HSE06 on r2SCAN geometries predicts that a Zn atom (neighbours O at 1.86, 1.95 and 2.10 Å; H at 1.69 Å; nearest metal Zn at 2.70 Å; 1.69 Å from the defect) at an O vacancy holding one H (charge 0; as H on metal; the missing O was bonded to 1 In and 3 Zn; nearest metals Zn at 1.9 Å, Zn at 2.1 Å, Zn at 2.3 Å, In at 2.5 Å and Ga at 3.7 Å) in amorphous InGaZnO4 quenched at 270 K/ps (remark: a learned potential made the glass; the structure isn't a minimum in HSE06; this form is never the stable one in HSE06) has a net s spin on the atom (in its PAW sphere) of 0.003 electrons, a net p spin on the atom (in its PAW sphere) of 0.004 electrons and a net d spin on the atom (in its PAW sphere) of 0.001 electrons.
LAK on r2SCAN geometries predicts that an O atom (neighbours Ga at 1.81 Å (which has 3 O), Ga at 2.08 Å (5 O), In at 2.12 Å (5 O); 2.86 Å from the defect) at an O vacancy with one H 2.3 Å away (charge 0; as H on metal; the missing O was bonded to 2 In and 1 Ga; the metals nearest to the vacant site are Ga at 1.6 Å, In at 1.9 Å, In at 3.3 Å, In at 3.4 Å and Ga at 3.6 Å) in amorphous In-Ga-Zn oxide (In:Ga:Zn = 2:3:1) (remark: a learned potential made the glass; this form is never the stable one in HSE06) has a net s spin on the atom (in its PAW sphere) of 0.006 electrons and a net p spin on the atom (in its PAW sphere) of 0.092 electrons.
LAK on r2SCAN geometries predicts that a Ga atom (neighbours O at 1.80, 1.82 and 1.84 Å; nearest metal Zn at 2.66 Å; 2.26 Å from the defect) at an O vacancy holding one H (charge 0; as H on metal; the missing O was bonded to 2 Ga and 1 Zn; nearest metals Ga at 1.7 Å, Zn at 2.0 Å, Ga at 2.3 Å, Zn at 3.2 Å and Ga at 3.3 Å) in amorphous In-Ga-Zn-O (In:Ga:Zn = 1:3:6) (remark: a learned potential made the glass; this form is never the stable one in HSE06) has a net s spin on the atom (in its PAW sphere) of 0.035 electrons, a net p spin on the atom (in its PAW sphere) of 0.072 electrons and a net d spin on the atom (in its PAW sphere) of 0.020 electrons.
HSE06 on r2SCAN geometries gives a Ga atom (neighbours O at 1.83, 1.85, 1.89 and 1.94 Å; nearest metal Ga at 3.13 Å; 4.45 Å from the defect) at an O vacancy (charge +1; the missing O was bonded to 2 Ga and 1 Zn; nearest metals Ga at 1.7 Å, Ga at 2.5 Å, Zn at 2.6 Å, Ga at 2.9 Å and Ga at 3.5 Å) in amorphous In-Ga-Zn-O (In:Ga:Zn = 1:4:1) (remark: a learned potential made the glass; it may ionize in a larger cell; this form is never the stable one in HSE06) a net s spin on the atom (in its PAW sphere) of 0.008 electrons, a net p spin on the atom (in its PAW sphere) of 0.006 electrons and a net d spin on the atom (in its PAW sphere) of 0.001 electrons.